Simulation summary

Calculations on Nb3In [Pm-3n] (+1% biaxial strain in the (110) plane) with r²SCAN yield an electronic density of states near the Fermi level (within about 0.2 eV) of 1.394 states/eV per atom, an energy relative to the unstrained structure of -0.220 meV per atom and a mean in-plane stress (negative in compression) of 0.281 GPa.
Calculations on rhombohedral ScCa2IO6 [R3, rhombohedral] with GGA-PBEsol yield a C33 of 132.4 GPa, a C44 of 61.72 GPa, a Poisson's ratio from the Hill-averaged bulk and shear moduli of 0.316, a longitudinal acoustic velocity (polycrystalline average) of 6.787 km s⁻¹, an aggregate shear-wave velocity VS of 3.523 km s⁻¹ and a Debye temperature (elastic) of 498.4 K.
With HSEsol, we obtain for tetragonal GaNi2Ag [P4/mmm, tetragonal] a min. optical phonon freq. at Γ (imag. as negative) of 110.9 1/cm.
Calculations on monoclinic GaScN2 [C2/m, monoclinic] with GGA-PBEsol yield a mean atomic volume of 10.4 A^3/atom.